Simulation summary

HSE06 hybrid DFT predicts that Li2PbO2 in Fdd2 has an average volume per atom of 13.3 Å³ per atom. r2SCAN+rVV10 predicts that CdK5As2 in P-3m1, #164 has a width of the energy window where the principal components of Re ε differ in sign of 0.00 eV, a metric chroma (C*) of 8, a CIE L* of 56, an a* value of -6, a CIE 1976 colour parameter b* of -6 and a lowest of the three principal plasma energies of 1.46 eV.